Computed values

formula; symmetry; theory; remark; net spin moment [μ_B/atom]
LiMgNiF6; Cmm2; r2SCAN+U; the magnetic order is undecided; 0.00
monoclinic Al1 Cl7 Na1 Sb1; Cc, No. 9; PBE; -; 0.00
rhombohedral Be1 N1 Na1; R-3m, No. 166; r2SCAN+rVV10; -; 0.00
monoclinic Ca2 Hf1 N4 Zn2; C2/m, No. 12; r²SCAN; -; 0.00
hexagonal Ge3 La1 Sc1; P6_3/mmc, No. 194; r²SCAN; -; 0.07
tetragonal Ag1 K1 O1; I4/mmm, No. 139; r²SCAN; -; 0.00
orthorhombic Al2 Fe3 Si4; Cmcm, No. 63; r²SCAN; -; 0.00
monoclinic O6 Pa2 Rb1 Sr1; P2_1/m, No. 11; r²SCAN; the magnetic order is undecided; 0.10
cubic Hf1 Ir2 Ni1; Fm-3m, No. 225; r²SCAN; -; 0.00
HoMoBS; P63mc; PBE; 4f moments left out; 0.00
LaPt4Si2; P42/mnm; PBE; -; 0.00
triclinic F5 Li1 Mn2; P-1, No. 2; PBE; -; 0.00
cubic Ac2 Ag1 Al1; Fm-3m, No. 225; r²SCAN; -; 0.00
orthorhombic Al2 Mg2 O5; Pna2_1, No. 33; r²SCAN; -; 0.00
Li2Ag2SiTe4; Ccce; r²SCAN; -; 0.00
orthorhombic ZnSiN2; Pna21; PBE; -; 0.00